Computed values

T′-lanthanum cuprate (I4/mmm), Pd at the Cu position, substitution level 1/5 by GGA-PBEsol -> substitution energy E_sub 0.4 eV
CoCuSn4 (101) surface (P4/mmm), film thickness 14.4 Å by HSE12s -> theoretical bandgap energy 0.0 eV